Relaxed structures from a DFT study of interstitial Mn in B4C (Cm)

They can include metastable forms and reference structures, such as a clean host or a free molecule. Learned potentials proposed many of the starting structures, and made any amorphous part.

A periodic cell (B252C63Mn, charge -3), relaxed in r2SCAN:
316
Lattice="1.4589 0 13.2618 -10.6971 -8.391 -4.4211 10.6971 -8.391 4.4211" pbc="T T T"
B -8.368 -7.418 -3.059
B -8.297 -9.144 -3.041
B -5.252 -9.716 -2.122
B -5.361 -7.028 -2.148
B -4.471 -11.189 -1.626
B -8.948 -8.334 -1.593
B -4.497 -5.594 -1.642
B -6.388 -11.188 -1.548
B -6.289 -5.594 -1.525
B -6.617 -8.662 -1.327
C -5.166 -8.364 -1.314
B -2.227 -11.188 -0.857
B -2.208 -5.59 -0.836
C -7.856 -8.413 -0.434
C -3.542 -11.188 -0.309
C -3.552 -5.594 -0.344
C -2.644 -13.988 -0.017
B -4.392 -8.371 0.011
C -2.644 -8.389 -0.017
B 0.003 -5.583 0.002
C -2.652 -2.797 -0.038
B 0.003 -0.012 0.001
B 0.84 -15.329 0.52
B -3.503 -12.557 0.532
B 0.865 -12.62 0.515
B -3.504 -9.819 0.533
B 0.865 -9.757 0.514
B -7.859 -9.732 0.49
B -7.824 -7.075 0.459
B -3.503 -6.954 0.529
B 0.84 -7.047 0.521
B -3.513 -4.232 0.516
B 0.837 -4.087 0.52
B 0.836 -1.508 0.521
B -2.003 -14.889 1.344
B -1.996 -13.092 1.349
B 2.378 -12.087 1.335
B -6.364 -10.286 1.342
B 2.378 -10.289 1.335
B -1.996 -9.285 1.349
B -2.004 -7.488 1.344
B -6.361 -6.5 1.326
B -2.007 -3.7 1.333
B -2.007 -1.894 1.333
B -0.598 -15.869 1.426
B -0.577 -12.097 1.429
B -0.577 -10.279 1.429
B -4.949 -9.293 1.434
B -4.946 -7.478 1.436
B 2.33 -6.568 1.363
B -0.598 -6.508 1.426
B 2.399 -4.841 1.378
B -0.598 -4.696 1.43
B -0.597 -0.899 1.431
Mn 2.377 -2.797 1.526
B -7.795 -7.03 2.241
B 0.895 -15.328 2.276
B -3.432 -12.567 2.277
B 0.94 -12.603 2.265
B 5.323 -12.562 2.264
B -7.802 -9.761 2.257
B -3.432 -9.809 2.277
B 0.94 -9.772 2.265
B 5.323 -9.814 2.265
B -3.434 -6.967 2.275
B 0.894 -7.049 2.276
B 5.336 -6.957 2.274
B 5.445 -4.27 2.299
B -3.439 -4.218 2.265
B 0.916 -4.193 2.29
B 0.918 -1.401 2.29
B -2.558 -13.989 2.793
B 1.817 -11.188 2.781
B -2.558 -8.387 2.793
B 6.201 -8.391 2.779
B 1.749 -5.652 2.828
B -2.561 -2.797 2.781
B 0.018 -11.188 2.895
B -4.354 -8.39 2.907
B 4.408 -8.391 2.896
B -0.008 -5.61 2.906
C 1.066 -13.959 3.103
C -3.31 -11.188 3.102
C 5.448 -11.188 3.091
C -7.669 -8.39 3.092
C 1.066 -8.417 3.103
C -3.306 -5.589 3.097
C 5.531 -5.622 3.108
B 4.081 -5.322 3.095
C 1.104 -2.796 3.141
B -0.25 -2.798 3.539
B -0.277 -13.989 3.568
B -4.654 -11.188 3.579
B 4.105 -11.188 3.563
B -9.013 -8.399 3.561
B -0.276 -8.386 3.567
B 8.49 -8.395 3.586
B -4.651 -5.605 3.562
C 2.841 -5.572 3.986
C -1.612 -13.987 4.084
C -5.991 -11.188 4.086
C 2.767 -11.188 4.072
C -1.612 -8.389 4.084
C 7.145 -8.392 4.078
C -5.988 -5.596 4.07
C -1.596 -2.797 4.063
B 1.961 -13.998 4.405
C 3.69 -13.993 4.38
B -2.44 -11.188 4.425
C -0.703 -11.188 4.39
B 6.313 -11.188 4.413
B -6.807 -8.395 4.422
C -5.075 -8.392 4.4
B 1.961 -8.377 4.405
C 3.69 -8.383 4.38
B -2.441 -5.592 4.421
C -0.715 -5.595 4.392
B 6.305 -5.614 4.432
C 3.693 -2.797 4.415
B 1.966 -2.797 4.454
B -1.566 -12.625 4.946
B 2.82 -12.556 4.933
B -1.565 -9.751 4.946
B 2.819 -9.821 4.933
B 7.184 -9.753 4.937
B -5.934 -6.958 4.94
B -1.565 -7.028 4.944
B 2.873 -6.91 4.88
B 2.838 -4.253 4.911
B -1.561 -4.154 4.933
B -5.94 -9.832 4.962
B 7.194 -7.032 4.95
B 4.336 -7.485 5.747
B -0.049 -15.887 5.752
B 1.395 -14.919 5.818
B 1.378 -13.091 5.838
B 4.326 -13.089 5.753
B -0.048 -12.092 5.756
B 5.742 -12.096 5.845
B -0.048 -10.284 5.756
B 5.742 -10.281 5.845
B -4.437 -9.297 5.777
B 1.378 -9.286 5.839
B 4.327 -9.287 5.753
B -7.377 -7.484 5.846
B -4.43 -7.494 5.766
B 1.395 -7.457 5.818
B -0.048 -6.488 5.752
B -3.005 -4.684 5.847
B -0.05 -4.69 5.754
B 1.385 -3.712 5.847
B 4.334 -3.699 5.763
B 1.384 -1.883 5.847
B -0.05 -0.904 5.755
B -3.007 -12.095 5.862
B -3.008 -10.28 5.862
B -7.384 -9.299 5.856
B -3.007 -6.504 5.852
B 5.751 -6.507 5.858
B 5.748 -4.692 5.855
B -1.486 -12.608 6.693
B 2.891 -12.569 6.68
B -5.879 -9.838 6.724
B -1.486 -9.767 6.693
B 2.891 -9.807 6.68
B 7.258 -9.767 6.686
B -5.865 -6.972 6.689
B -1.484 -7.017 6.689
B 2.902 -6.954 6.662
B 7.263 -7.018 6.696
B -1.488 -4.17 6.681
B 2.896 -4.224 6.678
B 3.764 -13.993 7.194
B -0.608 -11.188 7.202
B -4.994 -8.397 7.214
B 3.764 -8.383 7.194
B -0.611 -5.593 7.199
B 3.765 -2.797 7.207
B 1.973 -14 7.302
B -2.413 -11.188 7.344
B 6.341 -11.188 7.316
B -6.793 -8.384 7.325
B 1.974 -8.377 7.302
B 10.689 -8.376 7.328
B -2.41 -5.593 7.316
B 6.343 -5.595 7.328
B 1.972 -2.797 7.312
C -1.359 -13.986 7.516
C -5.788 -11.188 7.53
C 3.02 -11.188 7.505
C -1.359 -8.389 7.516
C 7.391 -8.396 7.518
C -5.743 -5.593 7.518
C 3.028 -5.595 7.514
C -1.363 -2.797 7.505
B 1.677 -11.188 7.979
B -2.702 -8.402 8.008
B 6.047 -8.38 7.984
B 1.684 -5.585 7.982
C 0.344 -11.188 8.493
C -4.037 -8.391 8.497
C 4.71 -8.389 8.492
C 0.343 -5.593 8.485
B -0.482 -13.988 8.832
C 1.252 -13.993 8.801
B 3.887 -11.188 8.831
C 5.62 -11.188 8.809
B -0.482 -8.388 8.831
C 1.252 -8.384 8.801
B 8.255 -8.393 8.842
C 9.981 -8.39 8.813
C -7.518 -8.336 8.813
B -4.867 -5.598 8.839
C -3.133 -5.591 8.806
B 3.891 -5.59 8.843
C 5.623 -5.593 8.821
B -0.49 -2.797 8.823
C 1.243 -2.797 8.798
C -3.083 -11.188 8.851
B -5.223 -11.188 9.02
B 0.383 -4.232 9.347
B 0.383 -1.363 9.347
B 0.391 -15.426 9.355
B -3.963 -12.579 9.355
B 0.393 -12.553 9.354
B 4.76 -12.627 9.356
B -3.962 -9.798 9.354
B 0.393 -9.823 9.354
B 9.135 -9.831 9.354
B 4.76 -9.749 9.356
B -3.993 -7.037 9.362
B 0.391 -6.951 9.354
B 4.763 -7.027 9.362
B 9.132 -6.956 9.365
B -3.992 -4.157 9.356
B 4.757 -4.153 9.383
B 1.9 -14.888 10.175
B 1.898 -13.09 10.172
B -2.433 -12.071 10.172
B 6.267 -12.089 10.179
B -2.433 -10.305 10.172
B 6.267 -10.287 10.18
B 1.898 -9.286 10.172
B 1.899 -7.488 10.175
B -2.482 -6.49 10.168
B 6.267 -6.49 10.186
B -2.484 -4.691 10.168
B 6.259 -4.688 10.199
B 1.891 -3.696 10.171
B 1.891 -1.898 10.171
B -1.053 -14.9 10.263
B -1.044 -13.081 10.266
B 3.318 -12.098 10.263
B 3.317 -10.278 10.263
B -1.044 -9.296 10.265
B 7.692 -9.301 10.268
B -1.054 -7.477 10.263
B 7.69 -7.481 10.273
B -5.441 -6.489 10.284
B 3.32 -6.501 10.267
B 3.312 -4.686 10.277
B -1.066 -3.706 10.25
B -1.066 -1.888 10.25
B -5.343 -9.894 10.444
B 0.461 -15.413 11.106
B 0.464 -12.565 11.101
B 4.83 -12.612 11.108
B 0.464 -9.811 11.101
B 4.829 -9.763 11.108
B 9.209 -9.814 11.103
B 0.461 -6.963 11.106
B 4.832 -7.013 11.111
B 9.212 -6.967 11.11
B 0.445 -4.218 11.091
B 4.818 -4.147 11.145
B 0.445 -1.376 11.091
B 1.332 -13.985 11.619
B 5.704 -11.188 11.624
B 1.332 -8.392 11.618
B 10.086 -8.392 11.62
B 5.703 -5.588 11.635
B 1.313 -2.797 11.59
B -0.463 -13.99 11.74
B 3.907 -11.188 11.734
B -0.463 -8.387 11.74
B 8.286 -8.392 11.737
B 3.904 -5.601 11.746
B -0.476 -2.797 11.716
C 0.58 -11.188 11.924
C 4.954 -8.392 11.939
C 0.587 -5.588 11.933
B 3.611 -14.002 12.418
B 7.995 -11.189 12.412
B 3.611 -8.373 12.418
B 7.995 -5.583 12.431
C 2.268 -13.974 12.913
C 6.654 -11.188 12.912
C 2.268 -8.402 12.913
C 11.039 -8.392 12.906
C 6.659 -5.595 12.918
C 2.19 -2.798 12.855
B 3.702 -2.797 12.853
C 3.184 -11.188 13.228
C 7.563 -8.394 13.227
C 3.178 -5.649 13.234
B 1.444 -11.188 13.253
B 5.829 -8.388 13.261
B 6.705 -9.829 13.777
B 6.704 -6.948 13.783
B 8.213 -9.294 14.589
B 8.214 -7.495 14.589
B 5.267 -13.07 14.69
B 5.268 -9.307 14.69
B 5.255 -7.496 14.706
B 5.353 -4.092 14.866
C 11.285 -8.397 16.354

A periodic cell (B252C63Mn, charge -2, net moment 1 μB), relaxed in r2SCAN with forces of up to 0.12 eV/Å left:
316
Lattice="1.4589 0 13.2618 -10.6971 -8.391 -4.4211 10.6971 -8.391 4.4211" pbc="T T T"
B -8.368 -7.405 -3.055
B -8.314 -9.128 -3.047
B -5.271 -9.714 -2.131
B -5.365 -7.025 -2.147
B -4.482 -11.188 -1.624
B -8.95 -8.329 -1.592
B -4.497 -5.594 -1.637
B -6.334 -11.188 -1.527
B -6.288 -5.59 -1.522
B -6.625 -8.635 -1.289
C -5.176 -8.368 -1.313
B -2.218 -11.188 -0.846
B -2.216 -5.594 -0.845
C -7.868 -8.406 -0.425
C -3.545 -11.188 -0.32
C -3.554 -5.594 -0.34
C -2.644 -13.986 -0.019
B -4.391 -8.373 0.011
C -2.644 -8.39 -0.019
B -0.017 -5.606 0
C -2.645 -2.797 -0.031
B 0.84 -15.32 0.519
B -3.505 -12.557 0.531
B 0.868 -12.619 0.517
B -3.504 -9.82 0.531
B 0.868 -9.758 0.518
B -7.864 -9.733 0.493
B -7.828 -7.068 0.469
B 0.84 -7.056 0.52
B -3.503 -6.955 0.531
B -3.51 -4.233 0.521
B 0.827 -4.152 0.517
B 0.828 -1.442 0.517
B -2.007 -14.882 1.348
B 2.38 -12.087 1.339
B -6.366 -10.285 1.343
B 2.38 -10.29 1.339
B -2.007 -7.495 1.348
B -6.361 -6.497 1.33
B -2.005 -3.7 1.339
B -2.006 -1.895 1.339
B -0.601 -15.859 1.431
B -1.998 -13.088 1.351
B -0.576 -12.097 1.43
B -0.575 -10.28 1.43
B -4.95 -9.295 1.433
B -1.998 -9.288 1.351
B -4.947 -7.479 1.436
B 2.329 -6.58 1.366
B -0.601 -6.518 1.431
B 2.382 -4.857 1.373
B -0.599 -4.703 1.432
Mn 2.348 -2.797 1.423
B -0.598 -0.892 1.432
B -7.794 -7.026 2.246
B 0.89 -15.322 2.279
B -3.435 -12.565 2.277
B 0.941 -12.603 2.268
B 5.327 -12.559 2.267
B -7.802 -9.761 2.259
B -3.434 -9.811 2.277
B 0.941 -9.773 2.269
B 5.327 -9.817 2.267
B 0.89 -7.055 2.279
B -3.434 -6.968 2.278
B 5.332 -6.96 2.275
B 5.427 -4.271 2.29
B -3.436 -4.219 2.271
B 0.912 -4.212 2.289
B 0.913 -1.383 2.288
B -2.561 -13.986 2.797
B 1.818 -11.188 2.785
B -2.561 -8.39 2.796
B 6.2 -8.392 2.784
B 1.747 -5.656 2.829
B -2.557 -2.797 2.787
B 0.018 -11.189 2.897
B -4.356 -8.39 2.905
B 4.409 -8.395 2.899
B -0.014 -5.621 2.912
C 1.064 -13.958 3.107
C -3.306 -11.188 3.102
C 5.453 -11.188 3.097
C -7.669 -8.39 3.091
C 1.065 -8.419 3.107
C -3.305 -5.591 3.101
C 5.521 -5.617 3.108
B 4.072 -5.349 3.131
C 1.104 -2.797 3.121
B -0.25 -2.799 3.544
B -0.277 -13.981 3.578
B -4.65 -11.188 3.578
B 4.109 -11.188 3.569
B -9.011 -8.396 3.566
B -0.277 -8.394 3.578
B 8.482 -8.391 3.576
B -4.65 -5.602 3.568
C 2.829 -5.58 3.996
C -1.614 -13.986 4.088
C -5.986 -11.188 4.084
C 2.77 -11.188 4.074
C -1.614 -8.39 4.087
C 7.143 -8.392 4.081
C -5.987 -5.594 4.073
C -1.591 -2.797 4.069
B 1.961 -13.996 4.409
C 3.691 -13.992 4.383
B -2.435 -11.188 4.424
C -0.698 -11.188 4.395
B 6.318 -11.188 4.419
B -6.804 -8.392 4.418
C -5.071 -8.387 4.398
B 1.961 -8.38 4.409
C 3.691 -8.384 4.382
B 10.681 -8.38 4.421
B -2.44 -5.591 4.426
C -0.716 -5.598 4.399
B 6.306 -5.612 4.433
B 1.962 -2.797 4.447
C 3.695 -2.797 4.413
B -1.561 -12.624 4.948
B 2.823 -12.555 4.934
B -1.561 -9.752 4.948
B 2.823 -9.822 4.934
B 7.187 -9.752 4.942
B -5.931 -6.955 4.941
B -1.565 -7.03 4.947
B 2.869 -6.917 4.891
B 2.834 -4.253 4.914
B -1.558 -4.154 4.94
B -5.933 -9.826 4.952
B 7.194 -7.031 4.952
B -0.046 -15.884 5.756
B 1.395 -14.914 5.824
B 1.38 -13.087 5.841
B 4.329 -13.087 5.755
B -0.046 -12.091 5.762
B -0.047 -10.285 5.762
B -4.426 -9.286 5.768
B 1.38 -9.29 5.841
B 4.329 -9.289 5.755
B -7.375 -7.482 5.846
B -4.426 -7.487 5.766
B 1.395 -7.463 5.824
B 4.336 -7.488 5.751
B -0.046 -6.492 5.756
B -0.047 -4.692 5.758
B 1.384 -3.712 5.846
B 4.331 -3.7 5.764
B 1.383 -1.884 5.846
B -0.047 -0.902 5.758
B -3.004 -12.098 5.859
B 5.746 -12.096 5.851
B -3.005 -10.279 5.859
B 5.746 -10.281 5.851
B -7.374 -9.298 5.855
B -3.004 -6.5 5.856
B 5.75 -6.507 5.857
B -3.002 -4.681 5.854
B 5.747 -4.691 5.854
B -1.486 -12.609 6.696
B 2.893 -12.566 6.681
B -5.859 -9.828 6.702
B -1.486 -9.767 6.695
B 2.893 -9.81 6.681
B 7.261 -9.766 6.692
B -5.863 -6.969 6.692
B -1.482 -7.017 6.692
B 2.902 -6.959 6.668
B 7.263 -7.017 6.699
B -1.482 -4.17 6.689
B 2.895 -4.224 6.68
B 3.766 -13.988 7.197
B -0.61 -11.188 7.208
B -4.988 -8.392 7.211
B 3.767 -8.388 7.197
B -0.606 -5.593 7.205
B 3.765 -2.797 7.208
B 1.975 -13.994 7.306
B -2.416 -11.188 7.339
B 6.344 -11.188 7.322
B -6.789 -8.386 7.322
B 1.975 -8.383 7.306
B 10.683 -8.365 7.333
B -2.405 -5.593 7.321
B 6.341 -5.596 7.327
B 1.973 -2.798 7.315
C -1.356 -13.986 7.517
C -5.718 -11.187 7.479
C 3.022 -11.188 7.51
C -1.355 -8.389 7.517
C 7.392 -8.394 7.522
C -5.738 -5.591 7.52
C 3.028 -5.596 7.513
C -1.355 -2.797 7.516
B 1.678 -11.188 7.982
B -2.698 -8.395 8.003
B 6.047 -8.383 7.989
B 1.686 -5.589 7.987
C 0.343 -11.188 8.495
C -4.034 -8.389 8.497
C 4.71 -8.391 8.495
C 0.346 -5.593 8.494
B -0.481 -13.989 8.834
C 1.253 -13.993 8.804
C -3.105 -11.188 8.846
B 3.888 -11.188 8.835
C 5.62 -11.188 8.812
B -0.481 -8.388 8.833
C 1.253 -8.384 8.804
B 8.257 -8.395 8.846
C 9.981 -8.387 8.82
C -7.528 -8.338 8.812
B -4.865 -5.594 8.841
C -3.132 -5.59 8.809
B 3.893 -5.594 8.84
C 5.626 -5.599 8.82
B -0.479 -2.798 8.834
C 1.254 -2.797 8.812
B -5.138 -11.188 8.959
B 0.391 -15.425 9.359
B -3.966 -12.589 9.354
B 0.393 -12.553 9.354
B 4.76 -12.626 9.359
B -3.965 -9.788 9.354
B 0.393 -9.824 9.354
B 4.76 -9.751 9.359
B 9.139 -9.832 9.361
B -3.993 -7.034 9.364
B 0.391 -6.952 9.359
B 4.766 -7.031 9.363
B 9.131 -6.956 9.369
B -3.987 -4.156 9.359
B 0.395 -4.231 9.359
B 4.764 -4.159 9.373
B 0.396 -1.363 9.358
B 1.9 -14.886 10.179
B 1.898 -13.088 10.175
B -2.444 -12.073 10.172
B 6.269 -12.088 10.182
B -2.444 -10.303 10.172
B 6.269 -10.288 10.182
B 1.898 -9.289 10.174
B 1.9 -7.49 10.179
B -2.482 -6.491 10.171
B 6.271 -6.498 10.188
B -2.477 -4.691 10.176
B 6.27 -4.699 10.189
B 1.908 -3.697 10.185
B 1.908 -1.897 10.184
B -1.056 -14.897 10.265
B -1.047 -13.079 10.264
B 3.318 -12.098 10.267
B 3.318 -10.279 10.267
B -1.047 -9.298 10.264
B 7.695 -9.305 10.275
B -1.056 -7.479 10.265
B 7.692 -7.486 10.277
B -5.44 -6.484 10.286
B 3.322 -6.503 10.267
B 3.322 -4.688 10.276
B -1.052 -3.705 10.264
B -1.052 -1.89 10.264
B -5.363 -9.924 10.434
B 0.459 -15.407 11.107
B 0.461 -12.562 11.103
B 4.832 -12.611 11.11
B 0.462 -9.813 11.102
B 4.832 -9.765 11.111
B 9.215 -9.815 11.11
B 0.46 -6.969 11.107
B 4.835 -7.016 11.114
B 9.215 -6.968 11.113
B 0.464 -4.216 11.106
B 4.838 -4.157 11.123
B 0.464 -1.378 11.106
B 1.331 -13.981 11.621
B 5.707 -11.188 11.627
B 1.332 -8.395 11.62
B 10.091 -8.392 11.626
B 5.709 -5.592 11.632
B 1.355 -2.797 11.625
B -0.465 -13.986 11.74
B 3.91 -11.188 11.738
B -0.464 -8.39 11.74
B 8.292 -8.393 11.743
B 3.908 -5.599 11.744
B -0.455 -2.797 11.736
C 0.583 -11.188 11.93
C 4.958 -8.393 11.941
C 0.583 -5.595 11.933
B 3.614 -13.992 12.415
B 8 -11.189 12.413
B 3.614 -8.384 12.415
B 7.998 -5.59 12.425
B 3.781 -2.797 12.766
C 2.271 -13.97 12.911
C 6.659 -11.188 12.914
C 2.271 -8.406 12.912
C 11.043 -8.393 12.915
C 6.663 -5.596 12.919
C 2.273 -2.797 12.907
C 3.187 -11.188 13.231
C 7.565 -8.395 13.23
C 3.169 -5.647 13.233
B 1.449 -11.188 13.256
B 5.832 -8.391 13.263
B 6.71 -9.83 13.78
B 6.704 -6.952 13.785
B 8.22 -9.295 14.597
B 8.214 -7.495 14.592
B 5.27 -13.066 14.693
B 5.27 -9.311 14.693
B 5.256 -7.502 14.707
B 5.334 -4.063 14.857
C 11.28 -8.39 16.354

A periodic cell (B252C63Mn, net moment 3 μB), relaxed in r2SCAN:
316
Lattice="1.4589 0 13.2618 -10.6971 -8.391 -4.4211 10.6971 -8.391 4.4211" pbc="T T T"
B -8.292 -9.178 -3.101
B -8.326 -7.447 -3.069
B -5.328 -9.758 -2.139
B -5.376 -7.014 -2.148
B -4.455 -11.189 -1.624
B -8.899 -8.344 -1.621
B -4.501 -5.593 -1.631
B -6.239 -11.188 -1.501
B -6.297 -5.589 -1.518
C -5.237 -8.388 -1.316
B -6.587 -8.382 -0.851
B -2.225 -5.594 -0.851
B -2.193 -11.188 -0.838
C -3.527 -11.188 -0.327
C -7.929 -8.383 -0.347
C -3.558 -5.593 -0.336
B -0.031 -16.754 -0.001
C -2.644 -13.982 -0.023
B -0.001 -11.188 -0.002
B -4.374 -8.389 0.006
C -2.644 -8.396 -0.023
B -0.031 -5.621 -0.001
C -2.649 -2.798 -0.027
B 0.86 -15.324 0.513
B 0.87 -12.619 0.523
B -3.501 -12.548 0.53
B -3.502 -9.828 0.531
B 0.872 -9.757 0.522
B -7.876 -9.746 0.522
B 0.859 -7.052 0.513
B -7.878 -7.025 0.524
B -3.504 -6.955 0.525
B -3.512 -4.232 0.526
B 0.806 -4.183 0.492
B 0.806 -1.411 0.492
B -2.002 -14.874 1.344
B -1.996 -13.082 1.348
B 2.38 -12.088 1.343
B -6.368 -10.286 1.345
B 2.381 -10.289 1.343
B -1.997 -9.295 1.349
B -2.001 -7.503 1.344
B -6.369 -6.494 1.343
B 2.406 -4.808 1.319
B -2.003 -3.702 1.344
B -2.002 -1.893 1.344
B -0.585 -15.841 1.431
B -0.573 -12.095 1.432
B -0.573 -10.28 1.432
B -4.947 -9.3 1.436
B -4.947 -7.483 1.435
B -0.586 -6.535 1.431
B 2.37 -6.539 1.352
B -0.603 -4.723 1.438
Mn 2.13 -2.797 1.393
B -0.603 -0.871 1.437
B 0.924 -15.328 2.278
B -3.432 -12.561 2.278
B 0.942 -12.604 2.273
B 5.323 -12.56 2.272
B -7.805 -9.763 2.273
B -3.434 -9.814 2.279
B 0.944 -9.772 2.272
B 5.321 -9.816 2.273
B -7.807 -7.016 2.272
B -3.431 -6.97 2.273
B 0.923 -7.048 2.279
B 5.322 -6.971 2.272
B -3.438 -4.22 2.275
B 0.889 -4.228 2.306
B 5.368 -4.227 2.283
B 0.889 -1.367 2.307
B -2.56 -13.983 2.793
B 1.82 -11.188 2.789
B -2.56 -8.393 2.793
B 6.196 -8.393 2.79
B 1.798 -5.641 2.8
B -2.564 -2.797 2.79
B 0.021 -11.187 2.9
B -4.354 -8.39 2.907
B 4.4 -8.394 2.904
B -0.002 -5.628 2.912
C 1.069 -13.966 3.107
C -3.305 -11.188 3.104
C 5.45 -11.188 3.1
C -7.677 -8.39 3.098
C 1.069 -8.41 3.107
C -3.304 -5.596 3.1
C 5.46 -5.598 3.105
C 1.052 -2.798 3.143
B -0.275 -13.977 3.576
B -4.647 -11.188 3.586
B 4.106 -11.188 3.574
B -9.018 -8.392 3.581
B -0.275 -8.399 3.576
B 8.472 -8.392 3.57
B -4.647 -5.596 3.576
B 4.11 -5.603 3.57
B -0.295 -2.799 3.587
C -1.613 -13.984 4.083
C -5.987 -11.188 4.082
C 2.768 -11.188 4.08
C -1.613 -8.392 4.083
C 7.139 -8.392 4.085
C -5.985 -5.592 4.08
C 2.768 -5.601 4.074
C -1.628 -2.797 4.09
B 1.945 -13.978 4.421
C 3.678 -13.982 4.395
B -2.431 -11.187 4.421
C -0.696 -11.189 4.393
B 6.315 -11.188 4.423
B -6.807 -8.393 4.422
C -5.075 -8.392 4.396
B 1.945 -8.396 4.421
C 3.678 -8.395 4.395
B -2.439 -5.596 4.424
C -0.708 -5.604 4.401
B 6.323 -5.595 4.428
B 1.95 -2.796 4.443
C 3.692 -2.797 4.398
B -1.559 -12.623 4.943
B 2.819 -12.547 4.945
B -1.557 -9.753 4.942
B 2.818 -9.83 4.946
B 7.187 -9.753 4.946
B -5.931 -6.955 4.94
B -1.565 -7.034 4.948
B 2.821 -6.961 4.944
B 7.191 -7.03 4.947
B -1.566 -4.161 4.948
B 2.82 -4.239 4.943
B -5.936 -9.83 4.953
B -0.05 -15.879 5.764
B 4.327 -13.085 5.763
B -0.045 -12.089 5.759
B -0.044 -10.288 5.758
B -4.43 -9.292 5.769
B 4.326 -9.292 5.764
B -7.375 -7.48 5.847
B -4.426 -7.492 5.763
B 4.328 -7.492 5.763
B -0.051 -6.498 5.765
B -0.051 -4.696 5.764
B 4.328 -3.699 5.766
B -0.052 -0.899 5.764
B 1.373 -14.891 5.852
B 1.377 -13.074 5.853
B -3.001 -12.097 5.854
B 5.744 -12.096 5.856
B -3 -10.278 5.854
B 5.745 -10.279 5.856
B -7.38 -9.301 5.857
B 1.376 -9.301 5.853
B 1.374 -7.484 5.852
B -3.007 -6.506 5.856
B 5.749 -6.502 5.856
B -3.006 -4.689 5.858
B 5.751 -4.684 5.857
B 1.374 -3.708 5.856
B 1.375 -1.885 5.857
B -1.479 -12.61 6.689
B 2.893 -12.562 6.693
B -5.865 -9.825 6.704
B -1.477 -9.766 6.688
B 2.892 -9.813 6.694
B 7.26 -9.765 6.695
B -5.861 -6.967 6.688
B -1.486 -7.018 6.694
B 2.892 -6.968 6.692
B 7.264 -7.015 6.695
B -1.487 -4.174 6.694
B 2.891 -4.221 6.695
B 3.767 -13.985 7.21
B -0.6 -11.188 7.203
B -4.991 -8.391 7.209
B 3.767 -8.391 7.21
B -0.61 -5.597 7.211
B 3.766 -2.797 7.213
B 1.971 -13.984 7.323
B -2.387 -11.187 7.319
B 6.339 -11.187 7.325
B -6.791 -8.382 7.315
B 1.971 -8.39 7.323
B 10.695 -8.356 7.333
B -2.409 -5.597 7.326
B 6.343 -5.593 7.328
B 1.968 -2.796 7.326
C -1.347 -13.982 7.516
C -5.725 -11.188 7.511
C 3.024 -11.188 7.519
C -1.347 -8.394 7.516
C 7.393 -8.389 7.521
C -5.733 -5.594 7.519
C 3.02 -5.594 7.519
C -1.358 -2.797 7.514
B 1.682 -11.188 7.994
B -2.692 -8.38 7.98
B 6.05 -8.388 7.997
B 1.679 -5.593 8.002
C 0.344 -11.188 8.498
C -4.027 -8.383 8.494
C 4.712 -8.393 8.501
C 0.338 -5.594 8.5
B -0.482 -13.984 8.838
C 1.25 -13.986 8.813
B -4.812 -11.188 8.803
C -3.079 -11.189 8.816
B 3.89 -11.187 8.842
C 5.622 -11.189 8.817
B -0.482 -8.391 8.838
C 1.25 -8.391 8.813
B 8.258 -8.388 8.845
C 9.989 -8.383 8.822
C -7.531 -8.345 8.797
B -4.863 -5.59 8.839
C -3.131 -5.593 8.817
B 3.89 -5.591 8.843
C 5.622 -5.595 8.817
B -0.491 -2.797 8.837
C 1.244 -2.798 8.815
B -3.946 -12.628 9.349
B -3.945 -9.749 9.348
B 0.387 -15.421 9.363
B 4.762 -12.624 9.365
B 0.394 -12.549 9.36
B 0.392 -9.827 9.361
B 4.763 -9.752 9.365
B 9.13 -9.824 9.37
B -3.99 -7.028 9.364
B 0.389 -6.955 9.362
B 4.764 -7.03 9.362
B 9.133 -6.952 9.368
B -3.989 -4.156 9.365
B 0.383 -4.232 9.363
B 4.762 -4.156 9.373
B 0.385 -1.362 9.362
B 1.899 -14.886 10.181
B 1.9 -13.086 10.179
B -2.446 -12.088 10.184
B 6.271 -12.089 10.185
B -2.446 -10.289 10.183
B 6.272 -10.287 10.185
B 1.9 -9.291 10.18
B 1.9 -7.491 10.181
B -2.48 -6.494 10.184
B 6.27 -6.494 10.184
B -2.482 -4.692 10.183
B 6.268 -4.694 10.189
B 1.895 -3.697 10.186
B 1.895 -1.898 10.185
B -1.056 -14.891 10.271
B -1.042 -13.076 10.272
B 3.32 -12.096 10.273
B 3.32 -10.279 10.274
B -5.331 -10.214 10.281
B -1.043 -9.299 10.272
B 7.691 -9.296 10.278
B -1.055 -7.485 10.271
B 7.691 -7.479 10.277
B -5.434 -6.489 10.274
B 3.321 -6.504 10.268
B 3.318 -4.683 10.279
B -1.064 -3.705 10.267
B -1.063 -1.888 10.267
B 0.458 -15.404 11.11
B 0.468 -12.562 11.108
B 4.835 -12.61 11.115
B 0.466 -9.814 11.109
B 4.836 -9.766 11.114
B 9.209 -9.811 11.116
B 0.46 -6.972 11.109
B 4.835 -7.017 11.11
B 9.212 -6.966 11.114
B 0.449 -4.219 11.109
B 4.834 -4.16 11.124
B 0.451 -1.374 11.107
B 1.337 -13.982 11.626
B 5.711 -11.188 11.631
B 1.337 -8.395 11.626
B 10.087 -8.389 11.632
B 5.706 -5.594 11.63
B 1.32 -2.797 11.619
B -0.459 -13.982 11.743
B 3.914 -11.187 11.745
B -0.459 -8.393 11.743
B 8.288 -8.387 11.747
B 3.906 -5.602 11.737
B -0.471 -2.796 11.735
C 0.6 -11.188 11.932
C 4.963 -8.392 11.94
C 0.575 -5.6 11.933
B 3.619 -13.982 12.409
B 7.998 -11.188 12.415
B 3.619 -8.394 12.409
B 8.004 -5.605 12.402
B 3.706 -2.798 12.687
C 2.281 -13.97 12.917
C 6.66 -11.188 12.921
C 2.28 -8.406 12.917
C 11.035 -8.391 12.921
C 6.67 -5.603 12.915
C 2.236 -2.797 12.894
C 3.192 -11.189 13.238
C 7.566 -8.394 13.238
C 3.166 -5.642 13.219
B 5.833 -8.394 13.26
B 6.706 -9.83 13.786
B 6.708 -6.957 13.785
B 8.215 -9.294 14.604
B 8.218 -7.492 14.605
B 5.265 -13.07 14.694
B 5.264 -9.306 14.694
B 5.264 -7.496 14.696
B 5.366 -3.772 14.701
C 11.272 -8.385 16.354
